DFT results

Crystal	Space group	System	Functional	Remark	Work function [eV]
tetragonal GeV7 (100) surface	I4/mmm	10.5 Å film	HSE06	-	4.58
monoclinic Ti4W (010) surface	P21/m	4.6 Å film	PBEsol	-	4.45
rhombohedral AgAl2Cu4Ni (11-20) surface	R3m	6.2 Å film	HSE06	-	4.60
orthorhombic Mo2Nb3W (001) surface	Imma	6.8 Å film	HSE06	-	4.74
rhombohedral Al3Co4Ni (11-20) surface	R3m	6.5 Å film	r²SCAN	doubtful	4.31
Ni2GaP	-	(010) film, about 8 Å thick (on the ordered crystal's own axes), with Sb for the outermost P	HSE06	-	4.75
Bi5Sb7	-	(010) film, about 13 Å thick ({11-20} on the underlying hexagonal axes), with Sn for the outermost Sb	HSE06	doubtful: this k-mesh is coarse for a metal	4.34
V3Mo	-	(100) film, about 9 Å thick ({100} on the underlying cubic axes)	HSE06	-	3.76